Computed values

| Crystal | Symmetry | Case | Theory | Remark | Result | observed |
|---|---|---|---|---|---|---|
| PbO2 | I4/m | (120) surface | r²SCAN | - | E_surf 0.6 J/m2 | - |
| SnOs4Hf2Ge | R-3m, No. 166 | - | r²SCAN | - | net magnetic moment μ 0.0 μB per atom | - |
| MnBe6C2N2 | R-3m | - | r²SCAN | - | bulk modulus K 202 GPa | - |
| Ga2LiGe2 | I-42d, No. 122 | - | r²SCAN | - | volume 20 Å³ per atom | - |
| calcium titanate | R3c, No. 161 | - | r²SCAN | - | calculated E_g^dir 3.32 eV | CaTiO3 (orthorhombic perovskite, Pnma): smallest direct gap 3.5 eV (Gamma-Gamma, approximate) |
| Fe7CoAl2Si6 | R-3m | - | r²SCAN | - | shear modulus of elasticity 168 GPa; E-modulus 415 GPa | - |
| CsRb2Hf3Ge3TaO16 | Cmc2_1, No. 36 | (101) surface plane | r²SCAN | perhaps lowered by a distortion | E_surf 0.8 J/m2 | - |
| Zn4MgS5 | I-4, No. 82 | wavelength: 248, thickness: 2000, diameter: 50, bias: 3, gap: HSE06, bands: semilocal | AMSET (on r2SCAN's bands) | - | electron mobility in the photodiode 241.8 cm² V⁻¹ s⁻¹; μ_p in the photodiode 23.2 cm² V⁻¹ s⁻¹ | - |
| Sc11Nb3O24 | P1 | - | r²SCAN | - | volume 11 Å³ per atom | - |
| Ga2Zn3Te4 | Pmm2, No. 25 | (100) surface plane | r2SCAN+rVV10 | may be polar | E_surf 0.5 J/m2 | - |
| DyCsSb2Te5 | Pnma, No. 62 | - | r2SCAN+rVV10 | - | bulk modulus K 25 GPa | - |
| Ti3ThO8 | P2/c, No. 13 | - | HSE | - | heat of formation -3.4 eV per atom | - |
| InZnCsAs2 | P4_2/mmc, No. 131 | (001) surface plane | r2SCAN+rVV10 | - | IP 1.8 eV | - |
| Ni3LiO4 | Pm-3m, No. 221 | - | r2SCAN+U, harmonic | - | minimum Γ-point optical phonon frequency using r2SCAN with a Hubbard U correction (imaginary modes negative) 164 cm⁻¹; r2SCAN+U maximum zone-center phonon frequency without the nonanalytic correction 492 cm⁻¹; lowest vibrational frequency among modes that double the unit cell (r2SCAN with Hubbard U, negative for an unstable mode) 143 cm⁻¹; frequency of the most unstable phonon mode from r²SCAN+U (negative, or 0 if all modes are stable) 0 cm⁻¹; highest r2SCAN+U phonon frequency 512 cm⁻¹; average vibrational frequency from r2SCAN with a Hubbard U correction 332 cm⁻¹ | - |
| PtCuTe2 | P-3m1, No. 164 | - | r²SCAN | - | density 10.08 g/cc; cohesive energy 3.66 eV per atom; DOS at E_F 0.446 per eV per atom | - |
| Sn7As6Te | R-3, No. 148 | - | r²SCAN | - | bulk modulus K 67 GPa | - |